Calculations on a Vac_O-H_i pair in cubic scandium(III) oxide (#206) (charge +1, C1 symmetry, local vibrational mode: the 3rd highest of 3) with r2SCAN meta-GGA (remark: the H fills the vacancy) yield an ω_harm of 879 cm^-1.
Calculations on the band of the bend of OH bonded to Ga (the higher in wavenumber of 2 such; one mode per cell) at the reacting site after the step O-H* + SiMe3(NMe2) → O-SiMe3* + HNMe2 on GaAs(110) fully covered with Ga–OH and As–H groups (one adsorbate per top-layer Ga or As) (simulation cell of 1.4 nm²) with r2SCAN+rVV10 (remark: the product may have lower forms) yield a harmonic vibrational wavenumber ν̃ of 903 cm^-1 and an ω_harm (D in place of H) of 671 cm^-1.
With rev-vdW-DF2, we obtain for the band of the rock of BH2 bonded to Ge (mixed with the bend of SiH bonded to Ge and two Si; one mode per cell) at the reacting site after the step BH3(g) → BH2* + H* (at two bonded surface atoms (bare Ge and bare Ge)) on Si(110) slab with H atoms on the remaining surface sites (simulation cell of 1.3 nm²) (remark: the product may have lower forms) a harmonic vibrational wavenumber ν̃ of 618 cm^-1.
With DFT (PBEsol), we obtain for the band of the C-C stretch of CH3 bonded to C (mixed with the rock of CH3 bonded to C; antisymmetric N-C stretch of CH2 bonded to C and N; the 3rd highest in wavenumber of 3 such; one mode per cell) at the reacting site after the step O-H* + SiMe3(NEt2) → O-SiMe2(NEt2)* + CH4 on α-cristobalite SiO2(101) slab bearing 4.9 single silanols (≡Si-OH) per square nanometer of surface (simulation cell of 1.6 nm²) (remark: such values missed their lab check in r2SCAN+rVV10; the product may have lower forms) a harmonic vibrational wavenumber ν̃ of 893 cm^-1.
Calculations on a gain peak (mostly the N-H stretch of hydrogen-bonded NH bonded to two Si) in the infrared difference spectrum (after less before, reacting groups only, field normal to the surface, 20 cm-1 line width) of the step N-H* + Si(nPr)(OMe)3 → N-Si(nPr)(OMe)2* + MeOH on β-Si3N4(0001) with 6.0 NH2 and 6.0 NH per nm² (1.5 nm² cell) with r2SCAN+rVV10 (remark: such values missed their lab check in r2SCAN+rVV10; the product may have lower forms) yield a harmonic vibrational wavenumber ν̃ of 3281 cm^-1.
With HSE06 at r2SCAN's lattice, we obtain for a Sc_Al-N_i pair in aluminium nitride (charge -1, Cs symmetry, local vibrational mode: the 2nd highest of 2, mainly a stretch of Al-N) (remark: may lie within the host's longitudinal optical band) an ω_harm of 907 cm^-1.
With PBEsol at r2SCAN's lattice, we obtain for a C_Al-Y_Al pair in α-aluminium oxide (charge +2, C1 symmetry, local vibrational mode: the 2nd highest of 3) (remark: its lab check passed, but had no case like this) an ω_harm of 1394 cm^-1.
With r2SCAN meta-GGA, we obtain for S on N's site next to Sc on Ga's site in wurtzite GaN (P63mc) (charge +1, C3v symmetry, local vibrational mode: the highest of 2, 2-fold degenerate, in a phonon gap) (remark: its lab check passed, but had no case like this) an ω_harm of 397 cm^-1 and an ω_harm (³²S → ³⁴S at the defect S atom) of 388 cm^-1.
Calculations on the band of the Mo-C stretch of CH3 bonded to Mo and Si (mixed with the skeletal bend at Si bonded to three C and three Mo; symmetric Mo-Si stretch of Si bonded to three C and three Mo; one mode per cell) at the reacting site before the step Cl* + SiMe3* → SiMe3Cl (earlier: SiMe3Cl dissociates at its bond to Cl) on bare Mo(110) (1.1 nm² cell) with r2SCAN+rVV10 (remark: such values missed their lab check in r2SCAN+rVV10) yield a harmonic vibrational wavenumber ν̃ of 337 cm^-1 and an ω_harm (D in place of H) of 294 cm^-1.
Calculations on Ti on Hf's site next to interstitial H in HfO2 (Pca21) (charge +2, C1 symmetry, local vibrational mode: the highest of 3, mainly a stretch of O-H) with HSE06 at r2SCAN's lattice yield an ω_harm of 3626 cm^-1.
Calculations on the band of the symmetric C-H stretch of CH3 bonded to N (6 modes per cell) at the reacting site after the step C-H* + Hf(NMe2)4 → C-Hf(NMe2)3* + HNMe2 on diamond(111), with one H on each top C atom (0.9 nm² cell) with DFT (PBEsol) (remark: the product may have lower forms) yield an intensity-weighted mean harmonic frequency of 2854 cm^-1.
Calculations on a Sc_Hf-Si_Hf pair in ordered Hf0.5Zr0.5O2 (#7) (polar orthorhombic phase, Hf and Zr in alternate (001) planes, charge -1, C1 symmetry, local vibrational mode: the 2nd highest of 3, mainly a stretch of O-Si) with r2SCAN meta-GGA (remark: its lab check passed, but had no case like this; the structure may be metastable in r2SCAN) yield an ω_harm of 874 cm^-1, a harmonic wavenumber for ²⁸Si → ³⁰Si isotopic substitution at the Si atom of the defect of 867 cm^-1 and an ω_harm (¹⁶O→¹⁸O, one O at 1.65 Å from defect Si) of 846 cm^-1.